Simulation summary

When the Va_O–B_Si center in α-quartz silicon dioxide (space group P3₂21) (M_tot = 0 μ_B at q = +1, M_tot = 1 μ_B at q = 0, metastable state at q = 0) is calculated with HSE06 (remark: one vibration describes it poorly; such values missed their lab check), the HR factor, q = +1, starting at the q = 0 geometry is 83, the ħΩ (charge +1, +1/0 configuration coordinate) is 33 meV, the ħΩ (charge 0, +1/0 configuration coordinate) is 18 meV and the 0 K emission peak width (FWHM) for capture of a VBM hole by the 0 charge state is 0.54 eV. We ran HSE06 on the Hᵢ–C_Si center in β-silicon nitride (space group P6₃/m) (total spin moment of 0 μB in the +1 charge state and 1 μB in the 0 charge state) (remark: one charge is never the lowest (negative U); one vibration describes it poorly; such values missed their lab check) and found that its HR factor, q = +1, starting at the q = 0 geometry is 9.5, its ħΩ (charge +1, +1/0 configuration coordinate) is 125 meV, its HR factor, q = 0, starting at the q = +1 geometry is 7.7, its ħΩ (charge 0, +1/0 configuration coordinate) is 128 meV, its emission bandwidth at 0 K for electron capture by a center of charge +1 is 0.49 eV and its 0 K emission peak width (FWHM) for capture of a VBM hole by the 0 charge state is 0.59 eV.